First-principles data

When silver at the silicon position (Ag_Si) in α-quartz silica (charge 0, spin 1/2, about C2 symmetry, nucleus: Si with 4 O at 1.61 to 1.65 Å, 1.65 Å from the atom with the most spin, mean of 2 alike) is calculated with HSE06 (remark: HSE06, which gave the structure, may spread the hole too far; the isotropic part lacks core polarization), the principal ²⁹Si hyperfine value (smallest in size) is 16.6 MHz, the principal ²⁹Si hyperfine value (middle in size) is 21.2 MHz and the principal ²⁹Si hyperfine value (largest in size) is 21.7 MHz.